Computed values

Crystal  Symmetry  Case  Method  Result
GaO(CH4N2)(CH4PO3N2)(CH5PO3N2)2(OH)2  #1  -  r²SCAN+rVV10  density 2.11 g/cm³; energy above competing phases 234 meV/atom; cohesive energy 4.24 eV/atom
UCo3Si2 (uranium cobalt silicide)  #12  (1 1 -3) facet  r²SCAN+rVV10  work function 4.27 eV
TlZnPO4  P21  (101) surface  DFT (r2SCAN)  surface energy 0.37 J/m²
Sr7PbAl16Si16O64  #147  -  hybrid DFT (HSE06)  computed band gap 6.48 eV
Mg-Sn compound Mg9Sn5  #176  -  DFT (r2SCAN)  shear modulus 27 GPa; Young's modulus 69 GPa
MgHg2Se3 (magnesium mercury selenide)  #44  (0 1 0) facet  DFT (r2SCAN)  surface energy 0.20 J/m²
Ba4CeMn3O12 (barium cerium manganese oxide)  #166  -  r²SCAN+U  free energy of adsorbed OH 1.31 eV; overpotential of oxygen evolution 0.98 V; free energy of the step from OH to O 2.21 eV; distance from 1.6 eV of the free energy of the step from OH to O 0.61 eV
Ti3CoN (titanium cobalt nitride)  #63  (0 1 1) facet  DFT (r2SCAN)  surface energy 2.30 J/m²
MgNi3B2 (magnesium nickel boride)  #181  -  r²SCAN, with faces that a learned potential relaxed and DFT didn't  formation energy of a 5 nm particle, from slabs that a learned potential relaxed and DFT didn't -0.209 eV per atom
YCu3Cr4O12 (yttrium copper chromium oxide)  #204  -  r²SCAN+rVV10  electrons' distance to the next band at their edge 0.00 eV; holes' least distance to the next band, among the states near their edge 0.00 eV; hole mass in the lightest direction 2.52 mₑ; hole mass in the heaviest direction 2.52 mₑ; distance from the holes' edge to the other spin's 0.00 eV; holes' distance to the next band at their edge 0.00 eV
β-ZrSi  Cmcm  (010) surface  DFT (r2SCAN)  surface energy 2.13 J/m²
Mg-Pt-Ga compound Mg2PtGa  #194  -  r²SCAN+rVV10  formation energy -0.68 eV per atom